r²SCAN+D3(BJ)-ATM predicts that La3Cu4P4O2 [I4/mmm] (remark: doubtful) has a density of states within about 0.4 eV of the Fermi energy of 0.236 states/eV per atom. HSE06+D3 predicts that a sheet of In4Se3S [P2/m] (1 layer) has an ionization potential of 6.57 eV. r²SCAN+SOC predicts that neutral antisite Ta on the Hf sublattice in HfTa2Nb2 [R-3m] (35 atoms per supercell, pure elements as reference) has a ΔEf of -0.18 eV. GGA-PBEsol gives a Fe atom occupying a Pt lattice site (next to 2 Ga, 8 Pt and 2 Ti) in TiPt6Ga [P4/mmm] (1-in-24 replacement) a ΔE_sub of 0.62 eV. vdW-DF predicts that an Ir atom occupying a Mg lattice site in cubic magnesium germanide (1-in-32 replacement) (remark: doubtful: the moment doesn't fit the electron count, so bands are partly filled on this k-mesh) has a net spin magnetic moment per cell of 1.871 Bohr magnetons and a maximum local spin moment of 0.717 Bohr magnetons. HSE predicts that the neutral In vacancy in Ba9In4 [P-1] (supercell of 26 atoms, under indium-rich conditions) (remark: doubtful: it includes the strain energy of another functional's geometry) has a ΔEf of 1.09 eV. r²SCAN gives the neutral Rb vacancy (7-fold site) in Rb2LiVO4 [Cmc2_1] (cell size N_atoms = 32) a mean outward relaxation of the nearest neighbours around the defect of 0.040 Å and a maximum host-atom displacement Δr_max of 0.253 Å. rev-vdW-DF2 predicts that the neutral Co vacancy in TaCoAl2 [P4/mmm] (cell size N_atoms = 32) has a density of states within about 0.4 eV of the Fermi energy of 0.432 states/eV per atom. r²SCAN predicts that Sr2YSbO6 [R-3] has a harmonic average of the effective mass of holes over crystal directions of 3.193 m_0. GGA-PBEsol gives a nanosheet of MoSSe a computed max. energy gap near EF of 1.701 eV and a computed HOMO-LUMO gap of 1.701 eV. HSE predicts that the (10-10) surface of SrThCl6 [R-3] (9.8 Å film) has an electron affinity of 3.37 eV. r²SCAN gives Ca2LaCu [P4mm] a lattice parameter a of 3.656 Å and a lattice parameter c of 9.688 Å. r²SCAN+SOC gives the (100) surface of CaTl2Br4 [C2/m] (6.1 Å film) (remark: doubtful: it includes the strain energy of another functional's geometry) a γ_surf of 0.09 J m-2. PET-OMat-S (machine-learned potential) gives Rh5InAl4 [P4/mmm] a formation enthalpy of -0.94 eV/atom. HSE12s predicts that CdSnSCl2 [Cmcm] has a computed minimum vertical band gap of 3.340 eV and a harmonic average of the effective mass of holes over crystal directions of 1.589 m_0. HSE predicts that a Mn atom occupying a Sn lattice site in Fe3Sn [P6_3/mmc] (1-in-6 replacement) has a density of states within about 0.4 eV of the Fermi energy of 0.304 states/eV per atom and a spin polarization near the Fermi level of -26.46 %. HSE gives the Pd3Te2 (0001) surface [R32] (slab thickness = 7.9 Å) a density of states within about 0.2 eV of the Fermi energy of 0.615 states/eV per atom. PET-OMat-S (machine-learned potential) gives Y3BiTe2 [C2/m] (remark: without LO-TO splitting) an ω_max(Γ) of 158 cm-1. HSE gives In3GaAl3N7 [Cm] a computed bandgap energy of 2.13 eV. TM predicts that a neutral native N interstitial in Ti4N [Cmmm] (supercell of 30 atoms, under titanium-rich conditions) (remark: doubtful: it includes the strain energy of another functional's geometry) has a ΔEf of -0.21 eV. SevenNet-l3i5 (machine-learned potential) gives the Ba2CaSeO6 (110) surface [Fm-3m] (slab thickness = 8.7 Å) a γ_surf of 1.08 J m-2. r²SCAN gives F substituting for C in AgBC4N4 [P-43m] (1 in 12) a lattice parameter a of 5.742 Å, an average distance from the dopant site to its nearest neighbor of 1.326 Å and a change in cell volume per atom of -0.381 %. GGA-PBEsol predicts that the RuNi2Cu2 (11-20) surface [R-3m] (slab thickness = 7.7 Å) has a γ_surf of 2.49 J m-2. r²SCAN+rVV10 predicts that the VSnS4 (110) surface [Imma] (slab thickness = 4.9 Å) has a vacuum work function of 5.52 eV.